DFT results

a-GeS2, one NH3 molecule, energetically preferred site in one glass model, centered 2.14 Å from the nearest atom of the unperturbed network, closest approach N–Ge at 1.99 Å, guest at rest
functional: r2SCAN+rVV10
remark: a learned potential made the glass; bonds of the glass change
net charge of the molecule from Bader analysis: 0.13 e
bond length (maximum over the molecule's bonds): 1.037 Å
maximum atomic displacement of the glass: 1.09 Å
host strain energy: 0.95 eV